Computed values

Crystal, Space group, System, Functional, Remark, Formation energy from the elements [eV atom⁻¹]
HfAl3C3Si, #160, -, mBEEF, doubtful: it includes the strain energy of another functional's geometry, -0.1
SrY2S3 (strontium yttrium sulfide), #164, "P3m1 ordered phase, 17% dissimilar pairs", DFT (PBEsol), -, -2.2
Co-Cu compound CoCu6, #148, -, optB88-vdW, doubtful: it includes the strain energy of another functional's geometry, 0.1
YSc2Si4 (yttrium scandium silicide), #71, -, hybrid DFT (HSE06), -, -0.8